{"compound": "Ga8Bi4As3Sb", "space_group": "P3m1, No. 156", "method": "r2SCAN", "ρ [g/cc]": 6.439, "average nearest-neighbor distance [angstrom]": 2.583, "lattice parameter a [angstrom]": 4.282, "lattice constant c [angstrom]": 28.26, "mean Bi-site bond distance (CN = 4) [angstrom]": 2.697}
{"compound": "Ta3B4", "space_group": "Immm", "system": "-1.5% uniaxial strain along [001]", "method": "r2SCAN", "maximum first-shell B–neighbour separation r_max [angstrom]": 1.843, "average lateral strain [%]": 0.351}
{"compound": "NaAgO2 (sodium silver oxide)", "space_group": "Cmcm, No. 63", "method": "HSE06", "calculated E_g^dir [eV]": 2.523}
{"compound": "Rh-Ni-Cu-Al compound Rh2NiCuAl4", "space_group": "Amm2, No. 38", "system": "on the lattice of Co2NiCuAl4", "method": "PET-OMat-S (machine-learned potential)", "Hill shear modulus [GPa]": 83.87, "Young's modulus (Voigt–Reuss–Hill average) [GPa]": 224.7, "Poisson's ratio (Voigt–Reuss–Hill average)": 0.339, "polycrystalline P-wave velocity [km/s]": 6.793, "transverse sound velocity v_t of the polycrystalline aggregate [km/s]": 3.350, "Θ_D (elastic) [K]": 487.6}
{"compound": "RbMoTeO6", "space_group": "P-31c, No. 163", "method": "SevenNet-0 (machine-learned potential)", "maximum phonon frequency at Γ (simulation cell) [cm^-1]": 687.0, "relative energy vs. P312 ordering [meV atom⁻¹]": 0.102}
{"compound": "AlGa3P2As2", "space_group": "Cm, No. 8", "method": "SevenNet-0 (machine-learned potential)", "cell volume per atom [Å³/atom]": 22}
{"compound": "C2N4O4S3", "space_group": "C2/c, No. 15", "method": "PBE0", "calculated E_g^dir [eV]": 3.513}
{"compound": "Ti-Ta compound TiTa7", "space_group": "P4/mmm, No. 123", "system": "+2% uniaxial strain along [001]", "method": "MS-PBEl", "near-Fermi-level density of states (DOS, window half-width ≈ 0.2 eV) [states/eV per atom]": 1.552}